r2SCAN+rVV10 run on clean Co(0001), reaction Hf(NO3)4 → HfN4O12* (with its ring open), 0.84 nm² supercell (remark: this method missed its lab check on barriers; a lower path may exist; a lower, reacted state exists) finished: reaction barrier from the adsorbed state = 0.03 eV
rev-vdW-DF2//r2SCAN+rVV10 run on clean silicon (001) 2×1 surface with one arsenic atom in the nearest like top-layer site not bonded to the site, reaction SiH3CH3(g) → SiH2CH3* + H* (dissociative adsorption) at the two atoms of one dimer (bare Si and bare Si), 2.36 nm² surface cell (remark: r2SCAN+rVV10 missed its lab check on barriers) finished: energy barrier measured from the adsorbed state = 0.32 eV, ΔETS with reactants at infinite separation as reference = -0.16 eV, reverse activation barrier Ea(rev) = 2.00 eV
HSE06-D3(BJ)//r2SCAN+rVV10 run on α-cristobalite SiO2(101) with 4.9 single silanols per nm², etch step (*O)3HfF + H2O(g) → (*O)2HfF(OH)···*OH (H2O adding across the Hf-O back bond; Hf in place of the reacting Si atom), 1.63 nm² cell (remark: r2SCAN+rVV10 missed its lab check on barriers) finished: activation energy Ea with respect to the adsorbed reactant state = 0.85 eV, saddle-point energy relative to the separated-reactant asymptote = -0.16 eV, backward barrier = 0.13 eV
ωB97M-V//r2SCAN+rVV10 with a CCSD(T) cluster correction run on chlorine-passivated silicon (001) surface with 2×1 periodicity, reaction SiCl2(g) + Cl* → SiCl3* (insertion in a surface bond) at a surface Si atom, 2.36 nm² surface cell (remark: not checked against measurements) finished: energy barrier measured from the adsorbed state = 0.54 eV, ΔETS with reactants at infinite separation as reference = 0.25 eV, reverse activation barrier Ea(rev) = 1.88 eV, overall activation energy, largest rise from any state to a later one = 0.54 eV
r2SCAN+rVV10 run on β-Si3N4(0001) with 6.0 NH2 and 6.0 NH per nm², etch step (*N)2(*NH)SiF + HCOOH(g) → (*N)2SiF(OCHO)···*NH2 (HCOOH adding across the Si-N back bond (to *NH)), 1.50 nm² cell (remark: this method missed its lab check on barriers; a lower path may exist) finished: energy barrier from the adsorbed state = 1.07 eV, saddle-point energy relative to the separated reactants = 0.36 eV, reverse activation barrier relative to an intermediate = 0.15 eV
rev-vdW-DF2//r2SCAN+rVV10 run on otherwise uncovered germanium (001) surface with 2×1 periodicity, reaction SiCl2* → SiCl* + Cl* (decomposition of an adsorbed fragment; the group's Cl moves to a surface Ge atom that is bonded to its site) bridging neighbouring atoms of two dimers in one row (Ge and Ge), 2.56 nm² surface cell (remark: r2SCAN+rVV10 missed its lab check on barriers) finished: activation barrier = 0.58 eV, reverse activation barrier Ea(rev) = 0.54 eV
r2SCAN+rVV10 run on clean (-111) facet of monoclinic HfO2, reaction SiMe2(NMe2)2 → SiMe2(NMe2)* + NMe2* (dissociative adsorption), 1.31 nm² surface cell (remark: this method missed its lab check on barriers; the saddle may be that of another motion) finished: energy barrier measured from the adsorbed state = 0.37 eV, ΔETS with reactants at infinite separation as reference = -1.60 eV, reverse activation barrier Ea(rev) = 0.41 eV, overall activation energy, largest rise from any state to a later one = 0.37 eV
HSE06-D3(BJ)//r2SCAN+rVV10 run on Si0.5Ge0.5(100)-(2×1), with one H on each dimer atom, etch step (*Ge)2(*SiH)GeH + H2O(g) + H2O(g) → (*Ge)2(*SiH)Ge(OH) + H2(g) + H2O(g) (H2O replacing H, with a second H2O as the proton's relay), 1.22 nm² cell (remark: r2SCAN+rVV10 missed its lab check on barriers; one random arrangement of the alloy) finished: energy barrier from the adsorbed state = 1.81 eV, saddle-point energy relative to the separated reactants = 1.23 eV, reverse reaction barrier with the products still adsorbed = 1.65 eV, overall barrier height with desorption, max(Ej − Ei) for state j after state i = 1.81 eV
rev-vdW-DF2//r2SCAN+rVV10 run on otherwise clean GaN(11-20), reaction OH* → O* + H* (decomposition of an adsorbed fragment; the group's H moves to a surface N atom that is three or more bonds from its site, and its O atom bonds to a surface Ga atom that is two bonds from its site) at two bonded surface atoms (Ga-OH and N-H), 1.14 nm² supercell (remark: r2SCAN+rVV10 missed its lab check on barriers) finished: activation barrier (from the start of the path) = 1.29 eV, reverse activation barrier Ea,r = 0.10 eV
HSE06-D3(BJ)//r2SCAN+rVV10 run on amorphous MoO3 slab with a surface OH density of 4.1 per nm², modeling the native oxide on molybdenum, reaction aniline → NHPh* + H* (by N-H scission), 1.46 nm² supercell (remark: r2SCAN+rVV10 missed its lab check on barriers; a spin crossing wasn't calculated; an electron probably moves on adsorption; its electronic state is in doubt; one patch of a glass that a learned potential made; the adsorbed molecule is an ion; the path was followed in a higher electronic state) finished: reaction barrier from the adsorbed state = 1.68 eV
r2SCAN+rVV10 run on amorphous TiO2 film surface with an areal OH density of 4.1/nm², reaction C3H9OSi* + H2 → C3H10OSi + H* at a full inhibitor layer of (dimethylamino)trimethylsilane (bound by SiMe3(NMe2) + H* → SiC3H9* + C2H7N; 3.4 per nm²), 1.46 nm² supercell (remark: this method missed its lab check on layers' densities and losses; one patch of a glass that a learned potential made) finished: reaction barrier from the adsorbed state = 1.70 eV, ΔE‡ relative to the separated reactants = 1.61 eV, energy change of reaction from isolated reactants to adsorbed products = 1.56 eV, ΔEr for non-interacting reactants going to non-interacting products = 2.17 eV, product desorption energy = 0.62 eV
ωB97M-V//r2SCAN+rVV10 run on amorphous Al2O3 with 7.2 OH per nm², reaction C3H9OSi* + H2 → C3H10OSi + H* at a full inhibitor layer of hexamethyldisilazane (bound by SiMe3(NHSiMe3) + H* → SiC3H9* + SiC3H11N; 2.7 per nm²), 1.11 nm² cell (remark: r2SCAN+rVV10 missed its lab check on layers' densities and losses; one patch of a glass that a learned potential made; the slab has a lower form) finished: reaction barrier from the adsorbed state = 1.74 eV, ΔE‡ relative to the separated reactants = 1.67 eV, energy change of reaction from isolated reactants to adsorbed products = 0.91 eV, ΔEr for non-interacting reactants going to non-interacting products = 2.29 eV, product desorption energy = 1.38 eV
rev-vdW-DF2//r2SCAN+rVV10 run on Cu2O(100) with 5.6×10¹⁴ cm⁻² bridging OH (copper native oxide model), reaction BuPO3H2 → O2P(OH)Bu* + H* (by O-H scission; BuPO3H2 = butylphosphonic acid), 1.43 nm² supercell (remark: r2SCAN+rVV10 missed its lab check on barriers; a lower path may exist) finished: reaction barrier from the adsorbed state = 0.59 eV, ΔE‡ relative to the separated reactants = -0.80 eV
r2SCAN on r2SCAN+rVV10 geometries run on a-SiCN:H with 21 at.% H (modeled as Si46N32C26H28), reaction Si-N + H2O → Si-OH + H-N of one molecule with one Si-N bond, one representative bond, d(Si–N) = 1.79 Å, forming ∠Si–N–Si = 115° and 124°, attacked Si bound to 4 N, leaving N to 3 Si (remark: barely checked against measurements; the glass is a bond-switching model; other bonds change too; this glass's gap and easiest reactions may be those of defects; probably about 0.2 eV too low, to judge by coupled cluster on molecules; includes the molecule's move from another atom, where it may react more easily) finished: barrier height from the molecule's lowest-energy configuration adjacent to the bond = 1.48 eV
r2SCAN+rVV10 run on hydroxylated rutile SnO2(110) with 4.7 terminal OH and 4.7 bridging OH per nm², reaction O-H* + GaMe3 → O-GaMe2* + CH4 (first ligand exchange), 1.29 nm² surface cell (remark: this method missed its lab check on barriers; a higher saddle may lie on the way; sensitive to the slab's thickness) finished: energy barrier measured from the adsorbed state = 0.44 eV, ΔETS with reactants at infinite separation as reference = -0.43 eV, reverse activation barrier measured from the adsorbed final state = 1.86 eV, overall kinetic barrier for reaction and desorption (largest cumulative climb between any state and a later one) = 0.44 eV
RPBE//r2SCAN+rVV10 run on bare W(110), reaction phenol → OPh* + H* (by O-H scission), 1.13 nm² cell (remark: r2SCAN+rVV10 missed its lab check on barriers) finished: reaction barrier from the adsorbed state = 0.30 eV, ΔE‡ relative to the separated reactants = -0.58 eV